- HfTi2Os3Al6 (Imm2): DFT (r2SCAN) (remark: doubtful) hole conductivity effective mass (directional harmonic mean) 0.513 m0
- orthorhombic InCuAuY (Imm2): hybrid DFT (HSE06) theoretical band gap Eg 0.00 eV
- orthorhombic BiAuOSe (Cmme): MACE-MPA-0 (machine-learned potential) average volume per atom 20.2 A^3/atom
- Hg2Zn3S2Te3 (Imm2), +2% uniaxial strain along [100]: HSE12+SOC theoretical lowest direct bandgap 0.879 eV, E_strain 2.062 meV/atom, uniaxial stress (tension positive) 1.205 GPa
- hexagonal Al3Pd2IrY3 (P-62m): PET-OMat-S (machine-learned potential) bulk modulus B0 97 GPa
- CaTaIr (P4/nmm): HSE03+SOC theoretical band gap Eg 0.00 eV
- LaCoZn (P-6m2): PET-OMat-S (machine-learned potential) lowest zone-center optical phonon frequency (negative if imaginary) 83.29 cm-1
- LaIrGa5 (P4/mmm): DFT (LDA) average volume per atom 18.6 A^3/atom
- orthorhombic Al2RuZr (Cmcm): DFT (PBEsol) theoretical band gap Eg 0.00 eV
- Cu3Au-type Ir3Nb: SCAN electronic density of states near the Fermi level (within about 0.2 eV) 0.332 states/eV per atom, average electron speed at the Fermi level 6.595 10⁵ m/s
- BaY2S2Se2 (Cccm), on the lattice of BaIn2S2Se2: DFT (PBEsol) lowest zone-center optical phonon frequency (negative if imaginary) -57.03 cm-1, relative permittivity εr (electronic contribution, averaged over directions) 5.968, long-wavelength index of refraction (isotropic average) 2.443
- orthorhombic W3Nb (Immm): PET-OMAD-S (machine-learned potential) E_form -0.03 eV atom⁻¹